DFT results

Formula	Space group	Case	Functional	Remark	Result
HfO2	Pca21	C on O's site, on the O site with 4 Hf neighbours at a mean 2.18 Å, net spin 0 μB at charge +6 and 1 μB at charge +5, in a metastable form at charge +5	HISS	it has rearranged away from the named sites; one charge is never the lowest (negative U); an unsure charge correction; a lower structure may be missing; such barriers missed their lab check, and real ones can be far lower	Marcus barrier for electron capture in charge state +6 0.14 eV
silicon	-	B–Pt defect pair (B(Si)–Pt(Si)), net spin 1 μB at charge 0 and 0 μB at charge -1	HSE06	such barriers missed their lab check, and real ones can be far lower	Marcus barrier for electron capture in charge state 0 0.31 eV; Marcus hole-capture barrier, q = -1 1.02 eV
β-Ga2O3	C2/m	Au on Ga's site, on the Ga site with 6 O neighbours at a mean 2.00 Å, net spin 0 μB at charge +2 and 1 μB at charge +1	DD-r²SCAN	such barriers missed their lab check, and real ones can be far lower	Marcus barrier for electron capture in charge state +2 0.93 eV
4H-SiC	P63mc	As on Si's site next to Cl on C's site, on the hexagonal site of Si and the quasi-cubic site of C, net spin 1 μB at charge +3 and 0 μB at charge +2	HSE06	the pair isn't bound at some charges; other motions may carry the capture; such barriers missed their lab check, and real ones can be far lower	Marcus barrier for electron capture in charge state +3 1.47 eV